| crystal | symmetry | system | method | remark | result |
|---|---|---|---|---|---|
| CuAl2 | I4/mcm | interstitial O | PBEsol + defect scattering theory | not checked against measurements | isotropic average of the dilute-limit defect resistivity per at.% 7.92 μΩ cm per at.% |
| a-In-Zn-O (In:Zn = 2:1) containing an H_i defect | - | realization no. 4 of the 168-atom cell, electron chemical potential at the CBM, atomic reference ½H2 | r²SCAN | a learned potential made the glass; not checked against measurements; the trap may ionise in a larger cell | formation energy E_f at the most favorable site for OH with two neighboring trapped electrons at charge -1 0.46 eV |
| wurtzite AlN with Y on 16.7% of the cation sites | - | stress-free, one quasi-random Al40Y8N48 cell, single domain | HSE | not checked against measurements | second-order elastic constant C11 319 GPa; second-order elastic constant C12 139 GPa; second-order elastic constant C13 119 GPa; second-order elastic constant C33 287 GPa; second-order elastic constant C44 98 GPa |
| gas-phase dissociation ZnEt(OEt) → Zn(OEt) + C2H5 | - | - | PBE0-D3(BJ)//ωB97X-D3(BJ) | not checked against measurements | bond dissociation energy D_0 2.83 eV |
| Ru(0001), with a quarter layer of O in hcp hollows (2×2) | - | N atom (bonded to 2 C and Sn, and to Ru of the surface; one of 2 alike) of intact adsorbed Sn(NMe2)4, coverage 0.99 per nm² | r²SCAN ΔSCF on r²SCAN+rVV10 geometries | its lab check passed, but had no case like this; at best metastable, as a reacted form is lower; a bond of the surface opens | Fermi-referenced N 1s XPS binding energy calibrated to a single measured peak 397.30 eV |
| gaseous SiH2Et2 | - | name: diethylsilane | binary-encounter-Bethe (BEB) theory on Hartree-Fock orbitals with an ωB97M-V threshold | not checked against measurements | total EI cross section (100 eV) 14.4 Å²; total EI cross section (200 eV) 11.2 Å²; total EI cross section (500 eV) 6.43 Å²; total EI cross section (1000 eV) 3.87 Å² |
| amorphous InGaZnO4 quenched at 270 K/ps | - | Zn atom (bonded to 4 O; 2.55 Å from the defect) at interstitial H (charge -1; as a hydroxyl; nearest metals Zn at 2.5 Å, Ga at 2.6 Å, Zn at 2.6 Å, Ga at 2.8 Å and In at 2.8 Å) | HSE06 on r²SCAN geometries | such values missed their lab check; a learned potential made the glass; it may ionize in a larger cell; metals trap two of the electrons, and in HSE06 such forms are almost never as stable as charge +1 | ⁶⁷Zn quadrupolar coupling constant C_Q -14.9 MHz |
| gas-phase reaction Ti(NEtMe)(OMe)3 → Ti(NEtMe)(OMe)2 + OMe | - | - | CCSD(T)//PBE0-D3(BJ) | not checked against measurements | DH_298 (bond dissociation enthalpy) 408.1 kJ mol⁻¹ |
| missing N atom at the 180° domain boundary on (10-10) in wurtzite-phase AlN | - | inversion domain boundary of zigzag IDB* type, charge state +3, wall area per defect 93 Å², wall advancing as a flat plane | r²SCAN+rVV10 | not checked against measurements | pristine-wall migration barrier for the same area of wall 3.109 eV |
| the reaction Ru(tmm)(CO)3(g) + 6 AlH3(N(CH3)3)(g) → RuAl6(s) + CH3C(CH2)CH3(g) + 6 N(CH3)3(g) + 3 CO(g) + 8 H2(g) | - | tmm: trimethylenemethane | CCSD(T) with measured sublimation enthalpies and rev-vdW-DF2's formation energy of the solid | - | change in enthalpy on reaction, ΔH, at 298 K -1.09 eV |
| bare (100) face of TiN | - | reaction MoCl5 → MoCl4* + Cl* at a full inhibitor layer of hexanethiol (bound by HexSH → C6H13S* + ½ H2; 5.6 per nm²), surface cell area 1.78 nm², p = 10 Pa | transition-state theory on rev-vdW-DF2//r²SCAN+rVV10 | not checked against measurements; from a constrained structure, not a true saddle; the adsorbed precursor is ionized, so this holds only at about one per cell; the inhibitors move aside, over an unknown barrier; the top may be a constrained point on the way into the layer; with estimated vibrations | log10 of the rate constant from the adsorbed state in s⁻¹ at 400 °C -12.4 |
| α-quartz silicon dioxide | P3221 | vacancy on the Si sublattice paired with the Li interstitial, q = -2, S = 1/2, approximately C1 symmetry | HSE | HSE06, which gave the structure, may spread the hole too far | integrated spin density summed over all Li sites -0.01 electrons; integrated spin density summed over all O sites 0.99 electrons; integrated spin density summed over all Si sites 0.01 electrons |
| SiClI3* dissociation into SiI3* and Cl* on the Si-terminated C49-TiSi2(021) surface (a < c < b) | - | - | rev-vdW-DF2 | this method missed its lab check; the path may rise further; only an estimate, as no saddle converged; further bonds break past the saddle | transition-state energy relative to the adsorbed reactant 0.19 eV; transition-state energy relative to the gas-phase reactant -0.42 eV |
| Rb + Lu system (two neutral atoms in free space) | - | lowest-energy state found, zero impact parameter, as a function of c.m. collision energy | scalar-relativistic r²SCAN | not checked against measurements | distance of closest approach at 1 eV 2.539 angstrom; distance of closest approach at 3 eV 2.217 angstrom; distance of closest approach at 10 eV 1.840 angstrom; distance of closest approach at 30 eV 1.511 angstrom; distance of closest approach at 100 eV 1.188 angstrom; distance of closest approach at 300 eV 0.928 angstrom |
| the gas-phase reaction CF3CHO → CF3CO + H | - | - | ωB97M-V//PBE0-D3(BJ) | not checked against measurements | ΔH_rxn at 298 K 384.6 kJ mol⁻¹ |
| the gas-phase dissociative ionization e⁻ + OiPr → MeCHO⁺ + CH3 + 2 e⁻ | - | parent molecule: isopropoxyl radical | CCSD(T)//ωB97X-D3(BJ) | not checked against measurements | thermochemical onset at 0 K 10.40 eV |